Hf4ZrTiN6 (space group P-1), C substituting for N (C_N) (next to 6 Hf), 1 out of 12 by r2SCAN meta-GGA -> density of states within about 0.4 eV of the Fermi level 0.324 states/eV per atom
TiNb3S6 (space group P6322), N substituting for S, 1 in 24 by HSE06 hybrid DFT -> density of states within about 0.4 eV of the Fermi level 0.077 states/eV per atom, spin polarisation near the Fermi level 24.11 %, net spin moment of the cell 3 μB, largest spin moment on one atom 0.861 μB
TaNbInC (space group P-6m2), neutral Ta interstitial (Ta_i), supercell size: 32 atoms by GGA-PBEsol -> density of states within about 0.4 eV of the Fermi level 0.418 states/eV per atom
BaIn4Ga3 (space group P4/mmm), Sr substituting for Ba (Sr_Ba), 1 out of 4 by HSE06 hybrid DFT -> density of states within about 0.4 eV of the Fermi level 0.291 states/eV per atom
Y2RuNi3Ga4 (space group P-4m2), Sn substituting for Ga (site 2 of 3), 1 in 16 by SG4 -> density of states within about 0.4 eV of the Fermi level 0.590 states/eV per atom
MnGa2 (space group P4/mmm) by PBEsol+SOC -> density of states within about 0.4 eV of the Fermi level 0.548 states/eV per atom, largest spin moment on one atom 1.686 μB, largest orbital moment on one atom, in size 0.005 μB
Co2FeAl (space group Fm-3m), Mn substituting for Co (Mn_Co), 1 out of 16 by r2SCAN meta-GGA -> density of states within about 0.4 eV of the Fermi level 0.297 states/eV per atom, spin polarisation near the Fermi level 17.79 %, net spin moment of the cell 44 μB, largest spin moment on one atom 3.349 μB
TiPd2Au4 (space group C2/m), Mo substituting for Ti (Mo_Ti), 1 out of 4 by MS-PBEl -> density of states within about 0.4 eV of the Fermi level 0.461 states/eV per atom
Ca8As5Se (space group I-4) by HISS -> density of states within about 0.4 eV of the Fermi level 0.420 states/eV per atom
Ru2B3 (space group P6_3/mmc) by DFT-LDA -> density of states within about 0.4 eV of the Fermi level 0.218 states/eV per atom
ordered Mg3In0.75Ga0.25 (space group P4/mmm), Al substituting for Mg (Al_Mg) (site 4 of 5), 1 out of 48 by r2SCAN meta-GGA -> density of states within about 0.4 eV of the Fermi level 0.348 states/eV per atom
Ge2SbTeSe2 (space group Pm) by HSE06 hybrid DFT -> density of states within about 0.4 eV of the Fermi level 0.174 states/eV per atom